First-principles data

gas-phase ligand exchange between TaF5 and Si2H6 to form TaHF4 and SiH3SiH2F was studied in transition-state theory with Eckart tunneling on CCSD(T)//ωB97X-D3(BJ) (remark: not checked against measurements; its basis overbinds saddles with such heavy atoms, so the barrier is probably too low), where its log10 of the rate constant in cm³ molecule⁻¹ s⁻¹ (100 °C, high-pressure limit) equals -23.9, its log10 of the rate constant in cm³ molecule⁻¹ s⁻¹ (200 °C, high-pressure limit) equals -21.9, its log10 of the rate constant in cm³ molecule⁻¹ s⁻¹ (300 °C, high-pressure limit) equals -20.5 and its log10 of the rate constant in cm³ molecule⁻¹ s⁻¹ (400 °C, high-pressure limit) equals -19.5.
MoF6 adsorbed on bare rutile SnO2(110) (coverage 0.78 per nm², intact) was studied in r²SCAN+rVV10 (remark: not checked against measurements; the gap nearly closes, so it's sensitive to the cell and method; depends on the slab's thickness; at best metastable, as a reacted form is lower in r2SCAN+rVV10), where its adsorption energy (negative if bound) equals -1.04 eV.
An O atom (bonded to 1 Ga and 2 Zn; 3.83 Å from the defect) at an O vacancy holding one H (charge +1; as H on metal; the missing O was bonded to 4 Zn; nearest metals Zn at 2.0 Å, Zn at 2.0 Å, Zn at 2.0 Å, Zn at 3.0 Å and Zn at 3.4 Å) in amorphous In-Ga-Zn-O (In:Ga:Zn = 1:1:4) was studied in r²SCAN (remark: not checked against measurements; a learned potential made the glass; without the cell's charged background, about 0.2 eV higher per unit of positive charge; with the core hole its sign may differ), where its initial-state O 1s binding-energy shift (relative to its element's mean in the defect-free film) equals -0.06 eV and its initial-state O 1s binding-energy shift (relative to the same atom without the defect) equals -0.30 eV.
the Br–Pd pair (neutral atoms, isolated) (lowest-energy state found, zero impact parameter, as a function of c.m. collision energy) was studied in scalar-relativistic Hartree-Fock (remark: not checked against measurements), where its distance of closest approach (at 1000 eV) equals 0.650 Å and its distance of closest approach (at 3000 eV) equals 0.4648 Å.
Within PBEsol ΔSCF on r²SCAN geometries, an Al atom (bonded to 8 Ti at 2.79 to 3.01 Å and 1 Hf at 3.12 Å; in the electrode's outer plane) in a stack of Ti3AlC(001)/monoclinic HfO2(001)/Ti3AlC(001) (remark: atoms' shifts narrowly missed their lab check; one small model of the interface; the stack's own moments are left out; the frozen core made Al's shifts 12% off in test molecules) is found to have a core-level Al 2p binding-energy shift (relative to the mean line inside the electrode) of 0.02 eV, an initial-state part of the Al 2p shift (relative to the mean line inside the electrode) of 0.11 eV and a final-state (screening) part of the Al 2p shift (relative to the mean line inside the electrode) of -0.09 eV.
C_N at the 180° (21-30) domain wall in wurtzite AlN (kinked IDB*, kink spacing 2½ cells, migrating by kink motion, charge state -1, one defect per 82 Å² of wall) was studied in HSE06 on r²SCAN+rVV10 geometries (remark: not checked against measurements), where its barrier for the same area of wall without the defect equals 1.011 eV.
Within HSE06, a gallium-on-zinc antisite adjacent to an oxygen self-interstitial in InGaZnO4 (P2/m) (Ga and Zn ordered in rows, charge 0, spin 1/2, about C1 symmetry, nucleus: O with 2 Ga at 1.81 to 1.91 Å and 1 Zn at 2.13 Å, 2.09 Å from the atom with the most spin) (remark: this charge is never the stable one) is found to have a principal ¹⁷O hyperfine value (smallest in size) of -23.5 MHz, a principal ¹⁷O hyperfine value (middle in size) of -23.7 MHz, a principal ¹⁷O hyperfine value (largest in size) of -218 MHz and a core-polarization part of the isotropic ¹⁷O hyperfine coupling of 55.4 MHz.
An O atom (neighbours Ga at 1.81 Å (which has 4 O), Zn at 2.04 Å (4 O), Zn at 2.14 Å (4 O), In at 2.15 Å (6 O); 2.49 Å from the defect) at interstitial H (charge -1; as H on metal; nearest metals Zn at 1.7 Å, Zn at 1.7 Å, Ga at 2.5 Å, Zn at 3.0 Å and Ga at 3.2 Å) in amorphous In-Ga-Zn-O (In:Ga:Zn = 1:1:2) was studied in r²SCAN ΔSCF (remark: not checked against measurements; a learned potential made the glass; usually not the lowest form at this charge; without the cell's charged background, about 0.2 eV higher per unit of positive charge), where its core-level O 1s binding-energy shift (relative to its element's mean in the defect-free film) equals -0.17 eV.